Computed values

Within r2SCAN, Zr16AlSi7 in I422, No. 97 is found to have a shear modulus of 90 GPa and a Young's modulus of 218 GPa.